{"compound": "Mg at the Σ11 (113)[1-10] symmetric tilt grain boundary in fcc Rh", "system": "substituting for Rh, 2.78 solute atoms per nm²", "method": "r2SCAN", "nearest-neighbour Mg–Rh spacing (minimum) [Å]": 2.70, "Bader charge of the Mg solute [e]": 1.61, "expansion normal to the boundary relative to the clean boundary [Å]": 0.03}